Computed values

formula & symmetry & functional & result \\
\hline
RbNb(AsO4)2 & C2/m & r²SCAN & Nb NQCC (absolute value) 26.6 MHz; highest Nb NQR frequency 4.11 MHz; Vzz(As) -12.7 ×10²¹ V/m²; asymmetry parameter η of the As EFG tensor 0.17; As NQCC (absolute value) 95.7 MHz; highest As NQR frequency 48.1 MHz \\
RbCuMnS3 & P21/m & r²SCAN & Cu NQCC (absolute value) 10.3 MHz; highest Cu NQR frequency 5.36 MHz; Vzz(Mn) -1.38 ×10²¹ V/m²; asymmetry parameter η of the Mn EFG tensor 0.77; Mn NQCC (absolute value) 11.0 MHz; highest Mn NQR frequency 3.03 MHz \\
K2LiLuBi2 & Ibam & r2SCAN+rVV10 & Li NQCC (absolute value) 0.050 MHz; highest Li NQR frequency 0.029 MHz; Vzz(Lu) -8.91 ×10²¹ V/m²; asymmetry parameter η of the Lu EFG tensor 1; Lu NQCC (absolute value) 752 MHz; highest Lu NQR frequency 144 MHz \\
CrAsSe & P213 & r²SCAN & As NQCC (absolute value) 262 MHz; highest As NQR frequency 131 MHz; Vzz(Se) 24.0 ×10²¹ V/m²; asymmetry parameter η of the Se EFG tensor 0.00 \\
Rb2Hf3OF12 & R-3m & r²SCAN & O NQCC (absolute value) 0.188 MHz; highest O NQR frequency 0.056 MHz \\
Ba2CaCoFe2F14 & C2/c & r2SCAN+U & Ca NQCC (absolute value) 3.04 MHz; highest Ca NQR frequency 0.588 MHz; Vzz(Co) 8.79 ×10²¹ V/m²; asymmetry parameter η of the Co EFG tensor 0.37; Co NQCC (absolute value) 89.3 MHz; highest Co NQR frequency 18.9 MHz \\
Ta4CoP & P4/mcc & r²SCAN & Co NQCC (absolute value) 23.5 MHz; highest Co NQR frequency 5.05 MHz; Vzz(P) 7.04 ×10²¹ V/m²; asymmetry parameter η of the P EFG tensor 0.00 \\
PuSBr & Pmmn & r2SCAN+rVV10 & Br NQCC (absolute value) 62.1 MHz; highest Br NQR frequency 31.2 MHz \\